Calculated properties

Within r2SCAN-D4//ωB97X-D3(BJ), gaseous Ti(OMe)4 (name: tetramethoxotitanium) (remark: not checked against measurements) is found to have a vertical ionization energy of 8.82 eV, an adiabatic ionization energy of 8.56 eV, an adiabatic electron affinity of 0.04 eV and an anion vertical detachment energy of 0.73 eV.
Within ωB97M-V//ωB97X-D3(BJ), gaseous CoCl2(C2H4) (name: dichloro(ethylene)cobalt) (remark: not checked against measurements) is found to have a vertical ionization energy of 9.81 eV, a vertical electron affinity of 1.99 eV, an adiabatic electron affinity of 2.49 eV and an anion vertical detachment energy of 3.08 eV.
Within PBE0-D3(BJ)//ωB97X-D3(BJ), gaseous BiBr (name: bismuth monobromide) (remark: not checked against measurements) is found to have a vertical ionization energy of 8.07 eV, an adiabatic ionization energy of 8.05 eV, a vertical electron affinity of 1.49 eV, an adiabatic electron affinity of 1.70 eV and an anion vertical detachment energy of 1.71 eV.
Within ωB97M-V//ωB97X-D3(BJ), gaseous HNsBu2 (name: di-sec-butylamine) is found to have a vertical ionization energy of 8.28 eV and an adiabatic ionization energy of 7.61 eV.
Within CCSD(T)//ωB97X-D3(BJ), gaseous ZnMe(NHMe) (name: methyl(methylamido)zinc) (remark: not checked against measurements) is found to have a vertical ionization energy of 8.13 eV and an adiabatic ionization energy of 7.94 eV.
Within ωB97M-V//ωB97X-D3(BJ), gaseous ZrMe4 (name: tetramethylzirconium) (remark: not checked against measurements) is found to have a vertical ionization energy of 9.46 eV, an adiabatic ionization energy of 8.62 eV, an adiabatic electron affinity of 0.06 eV and an anion vertical detachment energy of 0.63 eV.
Within CCSD(T)//ωB97X-D3(BJ), gaseous AlHEt2 (name: diethylhydridoaluminium) is found to have a vertical ionization energy of 9.38 eV and an adiabatic ionization energy of 8.60 eV.
gaseous Al(C5Me5)Me (name: methyl(pentamethylcyclopentadienyl)aluminium) was studied in ωB97M-V//ωB97X-D3(BJ) (remark: not checked against measurements), where its vertical ionization energy equals 5.45 eV, its adiabatic ionization energy equals 4.49 eV, its vertical electron affinity equals 0.28 eV, its adiabatic electron affinity (the anion is rearranged) equals 0.91 eV and its anion vertical detachment energy (the anion is rearranged) equals 1.95 eV.
gaseous ZnMe(OSiMe3) (name: methyl(trimethylsiloxo)zinc) was studied in PBE0-D3(BJ)//ωB97X-D3(BJ) (remark: not checked against measurements), where its vertical ionization energy equals 9.27 eV and its adiabatic ionization energy equals 8.60 eV.
Within ωB97M-V//ωB97X-D3(BJ), gaseous AsH2(iPr) (name: isopropylarsine) is found to have a vertical ionization energy of 9.21 eV and an adiabatic ionization energy of 8.64 eV.
Within r2SCAN-D4//ωB97X-D3(BJ), gaseous Pt(O2CH)2 (name: bis(formato)platinum) (remark: not checked against measurements) is found to have a vertical ionization energy of 9.18 eV, an adiabatic ionization energy of 9.05 eV, a vertical electron affinity of 0.26 eV, an adiabatic electron affinity (the anion is rearranged) of 1.76 eV and an anion vertical detachment energy (the anion is rearranged) of 3.51 eV.
gaseous TeH(OSiMe3) (name: hydrido(trimethylsiloxo)tellurium) was studied in PBE0-D3(BJ)//ωB97X-D3(BJ) (remark: not checked against measurements), where its vertical ionization energy equals 8.25 eV, its adiabatic ionization energy equals 7.89 eV, its adiabatic electron affinity equals 1.09 eV and its anion vertical detachment energy equals 2.36 eV.
Within r2SCAN-D4//ωB97X-D3(BJ), gaseous InH2(OSiMe3) (name: dihydrido(trimethylsiloxo)indium) (remark: not checked against measurements) is found to have a vertical ionization energy of 9.05 eV, an adiabatic ionization energy of 8.35 eV, a vertical electron affinity of 0.39 eV, an adiabatic electron affinity of 1.00 eV and an anion vertical detachment energy of 1.92 eV.
Within PBE0-D3(BJ)//ωB97X-D3(BJ), gaseous NCl3 (name: nitrogen trichloride) is found to have a vertical ionization energy of 10.24 eV.
gaseous CF3CH2CH3 (name: 1,1,1-trifluoropropane) was studied in B2GP-PLYP-D3(BJ)//ωB97X-D3(BJ), where its vertical ionization energy equals 12.96 eV and its adiabatic ionization energy equals 11.58 eV.
Within B2GP-PLYP-D3(BJ)//ωB97X-D3(BJ), gaseous Al(dmae) (name: (2-dimethylaminoethoxo)aluminium) (remark: not checked against measurements) is found to have a vertical ionization energy of 7.07 eV and an adiabatic ionization energy of 6.68 eV.
Within ωB97M-V//ωB97X-D3(BJ), gaseous Si(OMe)2 (name: dimethoxosilicon) (remark: not checked against measurements) is found to have a vertical ionization energy of 9.24 eV and an adiabatic ionization energy of 8.60 eV.
gaseous [LiH]2 (name: lithium hydride dimer) was studied in r2SCAN-D4//ωB97X-D3(BJ) (remark: not checked against measurements), where its vertical ionization energy equals 7.98 eV and its adiabatic ionization energy equals 6.81 eV.
gaseous HfMeF2 (name: difluoro(methyl)hafnium) was studied in PBE0-D3(BJ)//ωB97X-D3(BJ) (remark: not checked against measurements), where its vertical ionization energy equals 7.77 eV, its adiabatic ionization energy equals 7.28 eV, its vertical electron affinity equals 0.79 eV, its adiabatic electron affinity equals 0.82 eV and its anion vertical detachment energy equals 0.89 eV.
Within B2GP-PLYP-D3(BJ)//ωB97X-D3(BJ), gaseous ZrCl(OMe) (name: chloro(methoxo)zirconium) (remark: not checked against measurements; a ground state's spin is unsure; not a one-electron transition, so may not be a spectrum's first strong band) is found to have a vertical ionization energy of 6.76 eV.
gaseous SiHF3 (name: trifluorosilane) was studied in r2SCAN-D4//ωB97X-D3(BJ) (remark: this method's mean absolute error is over its lab check's limit), where its vertical ionization energy equals 13.76 eV.
Within ωB97M-V//ωB97X-D3(BJ), gaseous BMe2 (name: dimethylboron) (remark: not checked against measurements) is found to have a vertical ionization energy of 7.14 eV, an adiabatic electron affinity of 0.06 eV and an anion vertical detachment energy of 0.29 eV.
Within B2GP-PLYP-D3(BJ)//ωB97X-D3(BJ), gaseous tBuCHO (name: 2,2-dimethylpropanal) is found to have a vertical ionization energy of 9.76 eV and an adiabatic ionization energy of 9.38 eV.
Within r2SCAN-D4//ωB97X-D3(BJ), gaseous CH2Cl2 (name: dichloromethane) (remark: this method's mean absolute error is over its lab check's limit) is found to have a vertical ionization energy of 10.84 eV.